hybrid DFT (HSE06) predicts that a sulfur dopant on a selenium site (SSe) in Zr$_2$Si$_2$TeSe [P4mm] (25% S) (remark: doubtful: differences from other cells or methods may come from unequal k-meshes, smearings or other settings) has a DOS within ~0.4 eV of E$_F$ of 0.126 states/eV per atom.
hybrid DFT (HSE06) predicts that V3B2 [P4/mbm] has a DOS within ~0.2 eV of E$_F$ of 0.245 states/eV per atom.